Task: estimate the HSE06 result for a native oxygen interstitial in ZnO (charge +1, spin 1/2, about C1 symmetry, nucleus: Zn with 4 O at 1.97 to 1.98 Å, 2.92 Å from the atom with the most spin) (remark: the isotropic part lacks core polarization).
Answer: zinc-67 hyperfine interaction along the principal axis of weakest coupling -0.79 MHz, middle ⁶⁷Zn A-tensor principal value (ordered by magnitude) -1.42 MHz and zinc-67 hyperfine interaction along the principal axis of strongest coupling -1.48 MHz

Q: What does HSE06 give for gallium-site cobalt in ZnGaInO4 [P2/m, monoclinic] (Ga and Zn ordered in rows, charge 0, spin 2, about Cs symmetry, nucleus: Zn with 4 O at 1.98 to 2.01 Å, 3.34 Å from the atom with the most spin, mean of 2 alike) (remark: the isotropic part lacks core polarization)?
A: The zinc-67 hyperfine interaction along the principal axis of weakest coupling is 0.39 MHz, the middle ⁶⁷Zn A-tensor principal value (ordered by magnitude) is 0.65 MHz and the zinc-67 hyperfine interaction along the principal axis of strongest coupling is 1.35 MHz.